First-principles data

[r²SCAN] BaAg2TiF8 (space group P2/m): maximum first-shell bond length around barium = 2.739 Å